Simulation summary

[PET-OMat-S (machine-learned potential)] PtCu5 (Cm), neutral copper vacancy (V_Cu) (site 4 of 5), supercell of 36 atoms, under copper-rich conditions: formation energy E_f = 1.21 eV